Calculated properties

r2SCAN+rVV10 run on wurtzite GaN alloyed with Be and Hf at 25% and 25% of the cation sites, respectively, fully relaxed, single Ga24Be12Hf12N48 SQS (remark: not checked against measurements) finished: square of the thickness-mode electromechanical coupling factor kt = 7.0 %
HSE06 run on wurtzite Al0.75Sc0.25N alloyed with Zn and Si at 4.17% and 4.17% of the cation sites, respectively, fully relaxed, single Al32Sc12Si2Zn2N48 SQS (remark: the same calculation in r2SCAN+rVV10 missed its lab check) finished: square of the thickness-mode electromechanical coupling factor kt = 15.4 %
PBEsol run on wurtzite AlN with 4.17% B on the cation sublattice, (0001) thin film under +1% biaxial strain, one quasirandom Al46B2N48 supercell (remark: the same calculation in r2SCAN+rVV10 missed its lab check) finished: square of the thickness-mode electromechanical coupling factor kt = 9.4 %
PBEsol run on wurtzite AlN alloyed with Li and Hf at 8.33% and 16.7% of the cation sites, respectively, fully relaxed, single Al36Hf8Li4N48 SQS (remark: the same calculation in r2SCAN+rVV10 missed its lab check) finished: square of the thickness-mode electromechanical coupling factor kt = 21.0 %